Computed values

crystal	functional	electronic contribution to the dielectric constant	index of refraction (n)	optical anisotropy Δn	reflectivity below the band gap	electronic polarisability [Å³ per formula unit]
orthorhombic Zr$_{2}$WO$_{4}$(PO$_{4}$)$_{2}$	HSE06	2.90	1.70	0.038	0.067	24.9